Simulation summary

Pb16CrZr15O48 in P1 by r²SCAN (remark: the magnetic order is undecided) => largest atomic moment 1.62 μB, magnetisation 0.02 T, lead of parallel spins over the best other order 0.0 meV per magnetic atom
BiMnVO5 in P-1 by r²SCAN => largest atomic moment 4.05 μB, magnetisation 0.00 T, lead of parallel spins over the best other order -3 meV per magnetic atom